{"formula": "YClF2", "sg": "Cmcm, #63", "xc": "DFT-r2SCAN", "mean Bader charge on yttrium atoms [e]": 2.37, "mean Bader charge on chlorine atoms [e]": -0.74, "mean Bader charge on fluorine atoms [e]": -0.81}
{"formula": "Sc5TiCo6", "sg": "Cmmm", "xc": "DFT-r2SCAN", "mean Bader charge on scandium atoms [e]": 1.43, "mean Bader charge on titanium atoms [e]": 1.26, "mean Bader charge on cobalt atoms [e]": -1.40}
{"formula": "ThCr2Si2-type SmCo2P2", "xc": "DFT-r2SCAN", "mean Bader charge on samarium atoms [e]": 1.58, "mean Bader charge on cobalt atoms [e]": 0.03, "mean Bader charge on phosphorus atoms [e]": -0.82}
{"formula": "Hf3Zr3FeSn2", "sg": "P-62m, #189", "xc": "DFT-r2SCAN", "mean Bader charge on hafnium atoms [e]": 0.79, "mean Bader charge on zirconium atoms [e]": 1.00, "mean Bader charge on iron atoms [e]": -2.05, "mean Bader charge on tin atoms [e]": -1.67}